First-principles data

Task: estimate the RPBE//rev-vdW-DF2 result for the reaction Ir(C2H4)2Cp(g) + 9/2 N2H4(g) → Ir(s) + 9 HCN(g) + 11 H2(g) (remark: this method missed its lab check, putting depositions too far uphill).
Answer: electronic reaction energy 8.06 eV, reaction free energy with each gas at 1 bar (200 °C) -4.46 eV, reaction free energy with each gas at 1 bar (300 °C) -6.47 eV and reaction free energy with each gas at 1 bar (400 °C) -8.50 eV

Task: estimate the rev-vdW-DF2 result for the deposition of NiSi$_{2}$(s) from Ni(CH$_{2}$CHCH$_{2}$)$_{2}$(g) and 2 SiH$_{3}$N(CH$_{3}$)$_{2}$(g), releasing 2 CH$_{3}$NCH$_{2}$(g), 3 C$_{2}$H$_{2}$(g) and 6 H$_{2}$(g) (remark: this method missed its lab check, putting depositions too far uphill).
Answer: electronic reaction energy 7.73 eV, reaction free energy with each gas at 1 bar (200 °C) 1.66 eV, reaction free energy with each gas at 1 bar (300 °C) 0.61 eV and reaction free energy with each gas at 1 bar (400 °C) -0.45 eV

Task: estimate the rev-vdW-DF2 result for the reaction Ru(C2H5)Cp(CO)2(g) + 5/2 N2H4(g) → Ru(s) + C2H4(g) + 5 HCN(g) + 2 CO(g) + 11/2 H2(g) (remark: this method missed its lab check, putting depositions too far uphill).
Answer: electronic reaction energy 7.97 eV, reaction free energy with each gas at 1 bar (200 °C) -0.53 eV, reaction free energy with each gas at 1 bar (300 °C) -1.94 eV and reaction free energy with each gas at 1 bar (400 °C) -3.37 eV

Task: estimate the RPBE//rev-vdW-DF2 result for the reaction Rh(EtCp)(cod)(g) + 9/2 CH3CH(CH3)OH(g) → Rh(s) + 9/2 CH3C(CH3)O(g) + 15/2 C2H4(g) (cod: 1,5-cyclooctadiene) (remark: this method missed its lab check, putting depositions too far uphill).
Answer: electronic reaction energy 3.49 eV, reaction free energy with each gas at 1 bar (200 °C) -3.08 eV, reaction free energy with each gas at 1 bar (300 °C) -4.29 eV and reaction free energy with each gas at 1 bar (400 °C) -5.48 eV